DFT results

DFT (r2SCAN) run on Be2VN3 (space group Pna21) finished: magnetic moment per atom = 0.00 μB per atom
DFT (r2SCAN) run on KNbMoO6 (space group P1) finished: magnetic moment per atom = 0.00 μB per atom
DFT (PBEsol) run on Y5Se4 (space group I4/m) finished: magnetic moment per atom = 0.00 μB per atom
DFT (r2SCAN) run on HfSi17N24 (space group Pm) finished: magnetic moment per atom = 0.00 μB per atom
r²SCAN+rVV10 run on hafnium silicon selenide (space group P4/nmm) finished: magnetic moment per atom = 0.00 μB per atom
r²SCAN+rVV10 run on CaLaN2H (space group R3m) finished: magnetic moment per atom = 0.00 μB per atom
hybrid DFT (HSE06) run on KNaTiO3 (space group C2/c) finished: magnetic moment per atom = 0.00 μB per atom
r²SCAN+rVV10 run on caesium silver antimony bromide (space group P-3m1) finished: magnetic moment per atom = 0.00 μB per atom
DFT (r2SCAN) run on KPt3(CN)7 (space group Ama2) finished: magnetic moment per atom = 0.00 μB per atom
HSE06+D3 run on CuGe2P3 (space group Imm2) finished: magnetic moment per atom = 0.00 μB per atom
r²SCAN+rVV10 run on LiGeBr3 (space group R-3) finished: magnetic moment per atom = 0.00 μB per atom
rev-vdW-DF2 run on Lu2SiI2 (space group R-3m) finished: magnetic moment per atom = 0.00 μB per atom
r²SCAN+rVV10 run on LaIr2Al2B (space group P4/mmm) finished: magnetic moment per atom = 0.00 μB per atom
r²SCAN+rVV10 run on dipotassium disilicate (space group C2/c) finished: magnetic moment per atom = 0.00 μB per atom
DFT (r2SCAN) run on Cs2TeO4 (space group P4122) finished: magnetic moment per atom = 0.00 μB per atom
DFT (r2SCAN) run on BaZnSbP (space group Imm2) finished: magnetic moment per atom = 0.00 μB per atom
r²SCAN+rVV10 run on BiAuO2 (space group R-3m) finished: magnetic moment per atom = 0.00 μB per atom
DFT (r2SCAN) run on Heusler Fe2VSi finished: magnetic moment per atom = 0.00 μB per atom
DFT (PBE) run on Lu3Ni4Ir2B3 (space group C2) finished: magnetic moment per atom = 0.00 μB per atom
DFT (r2SCAN) run on SmCrS3 (space group Pnma) (remark: 4f moments left out) finished: magnetic moment per atom = 0.00 μB per atom
r²SCAN+rVV10 run on RbKPdP2 (space group Cmcm) finished: magnetic moment per atom = 0.00 μB per atom
DFT (r2SCAN) run on Ca4MgSi2N6 (space group C2/m) finished: magnetic moment per atom = 0.00 μB per atom
DFT (r2SCAN) run on Ti4Ru5Sb2 (space group P3m1) finished: magnetic moment per atom = 0.00 μB per atom
r²SCAN+rVV10 run on Rb2HgBr2F2 (space group I4/mmm) finished: magnetic moment per atom = 0.00 μB per atom